First-principles data

PBEsol run on rhombohedral C₃Nb₂V₂ [No. 160] finished: heat of formation = -0.51 eV/atom
r²SCAN run on cubic ordered Mg₀.₅Zn₀.₅In₂O₄ [No. 216] finished: heat of formation = -1.94 eV/atom
SCAN run on MgSbS2Cl [C2/m] finished: heat of formation = -1.14 eV/atom
OFR2 run on rhombohedral LiLuO₆Si₂ [No. 148] finished: heat of formation = -2.80 eV/atom
LDA run on tetragonal HfO₁₀Ta₂W [No. 99] (remark: doubtful: it includes the strain energy of another functional's geometry) finished: heat of formation = -2.99 eV/atom
PBEsol run on tetragonal NaPZn [No. 129] finished: heat of formation = -0.40 eV/atom
HSE06 run on LuIn2S4 [Imma] finished: heat of formation = -1.13 eV/atom
MACE-MPA-0 (machine-learned potential) run on trigonal Al₂O₈PbSi₂ [No. 147] finished: heat of formation = -2.84 eV/atom